Computed values

RuAl(110)/Pca2_1-Hf$_{0.5}$Zr$_{0.5}$O$_{2}$(001)/RuAl(110) heterostructure under short-circuit boundary conditions, 8 cation planes thick, ordered alloy, CsCl-type RuAl strained to fit the film, abrupt single-domain model, polarization counted from cubic fluorite, with 1/2 O removed and 1/2 F added for each outermost cation at its top interface, polarized away from the top interface, at the interface that the polarization points away from by r2SCAN+rVV10 (remark: not checked against measurements) => areal density of Zr(film)–Ru(electrode) contacts 6.3 per nm², d$_{min}$(Zr_film–Ru_electrode) 2.83 Å, average Zr(film)–Ru(electrode) contact distance 3.23 Å, areal density of Hf(film)–Ru(electrode) contacts 6.3 per nm², d$_{min}$(Hf_film–Ru_electrode) 2.84 Å, average Hf(film)–Ru(electrode) contact distance 3.35 Å